crystal & symmetry & system & observed & method & remark & valence band maximum below the vacuum level [eV] \\
\hline
cubic Cs$_3$AlF$_6$(110) & - & 9.8 Å film & - & r²SCAN & - & 6.96 \\
SnCSi$_6$(11$\bar{2}$0) & R3m & 3.8 Å film & - & PBE & - & 4.67 \\
stishovite (SiO2) & P42/mnm & (110) surface, 12.0 Å film & SiO2 (amorphous): ionisation energy 9.4 eV & PBE & - & 7.96 \\
B1 PbSe(110) & - & 10.7 Å film & - & RPBE & - & 4.22 \\
Hg2SeTe & R3m & (11-20) surface, 9.0 Å film & - & PBE & - & 5.05 \\
InGa$_5$Te$_5$Se & Cm & 2D sheet, 1 layer & - & HSE06@PBE & doubtful & 5.48 \\
WMoTeS$_3$ & - & 2D sheet & - & HSE06 & doubtful & 6.06 \\
α-quartz BeF$_2$(0001) & - & 7.0 Å film & - & r²SCAN & - & 10.19 \\
MgBi2O6 & P42/mnm & (100) surface, 4.9 Å film & - & LAK & - & 8.18 \\
GaAlAsSb(11$\bar{2}$0) & R3m & 4.2 Å film & - & PBE & - & 5.20 \\
alpha-WO$_3$(100) & P4/ncc & 5.3 Å film & - & PBE & - & 8.47 \\
Sc$_4$O$_3$Se$_2$S(100) & C2 & 13.2 Å film & - & LDA & doubtful: the cells may differ in a second way, such as a distortion that only some of them made, so their differences needn't come from the stated change & 5.30 \\
vacancy-ordered double perovskite Cs2SnCl6 & Fm-3m & (110) surface, 3.7 Å film & - & HSE06@PBE & - & 8.04 \\
WSSe & P-3m1 & sheet, 4 layers & - & HSE06@PBE & - & 4.62 \\
SnGeSSe(11$\bar{2}$0) & R3m & 6.0 Å film & - & LDA & - & 5.23 \\
SrCaSbI(110) & P4/mmm & 13.2 Å film & - & PBE+D4 & - & 3.55 \\